hydroxylated monoclinic-phase HfO2 (001), bridging OH site density 7.6 per nm², reaction O-H* + MgCp2 → O-Mg(C5H5)* + CpH (first ligand exchange), cell cross-section 1.06 nm² parallel to the surface by r2SCAN+rVV10 -> Bader atomic charge Q(Mg) of the reacting atom in the transition-state structure 1.74 e